First-principles data

crystal, case, theory, remark, isotropic ¹⁴N hyperfine coupling a [MHz], axial ¹⁴N hyperfine coupling b (A∥ = a + 2b) [MHz]
wurtzite AlN, "lithium-on-aluminum substitution adjacent to a missing nitrogen atom, charge +2, spin 1/2, about Cs symmetry, nucleus: N with 4 Al at 1.87 to 1.90 Å, 2.91 Å from the atom with the most spin", r2SCAN on HSE06 geometries, in a test radical the isotropic part was over 25% off the all-electron value, 3.24, 2.60